{"compound": "SrY₂Zr₆N₉", "space_group": "C2/m, no. 12", "system": "element: Sr", "method": "r2SCAN, harmonic", "one-dimensional root-mean-square displacement of strontium at 298 K from r2SCAN [Å]": 0.056}